DFT results

Crystal & Case & Method & Nearest-neighbour distance from adsorbate Ir to surface Ir [Å] & Longest iridium-carbon bond length in the adsorbate [Å] & Longest C–C bond in the adsorbed species [Å] \\
\hline
Ir(cod) adsorbed on Ir(100) & cod: 1,5-cyclooctadiene & rev-vdW-DF2 & 2.63 & 2.21 & 1.54 \\